Simulation summary

| Crystal | Symmetry | Theory | Result |
|---|---|---|---|
| monoclinic ordered Sn₀.₅Ge₀.₅F₃ | C2/c | r2SCAN | electron effective mass 0.92 m_e |
| rhombohedral ScLi₂IO₆ | R3 | r2SCAN | hole mass (in the ab plane) 6.1 m_e; hole mass (along c) 3.4 m_e |